Computed values

Compound; Symmetry; Case; Theory; Remark; Result
Ba7Sb4O(010); C2/m; 8.5 Å thick film; PBEsol; -; CBM depth below vacuum 2.5 eV
ordered KNi2Te1.5Se0.5; Amm2; -; SevenNet-0 (machine-learned potential); -; mean atomic volume 25 A^3/atom
Sr2PtSn6(10-10); P-3m1; 11.6 Å thick film; r2SCAN; doubtful; near-Fermi-level density of states (DOS, window half-width ≈ 0.2 eV) 0.365 states/eV per atom
Pd2GeO6; C2/m; -; HSEsol; -; computed electronic band gap 2.8 eV
anticotunnite Li2O(010); -; 9.3 Å thick film; PBEsol+D3; doubtful: it includes the strain energy of another functional's geometry; surface energy γ 1.4 J m-2
Ba4Na4Se3SF4; I4mm; -; Hartree-Fock; doubtful: it includes the strain energy of another functional's geometry; enthalpy of mixing ΔH_mix from the P4/nmm end members BaNaSeF and BaNaSF 1.961 meV atom⁻¹
MgLaYAg; P4mm; -; r2SCAN; -; "near-Fermi-level density of states (DOS, window half-width ≈ 0.2 eV) 0.921 states/eV per atom; mean Fermi speed 2.748 10⁵ m/s"
MgLa2Cu4Si3; C222; Zn substituting for Si (5-fold site), 1 in 9; r2SCAN+SOC; -; near-Fermi-level density of states (DOS, window half-width ≈ 0.4 eV) 0.455 states/eV per atom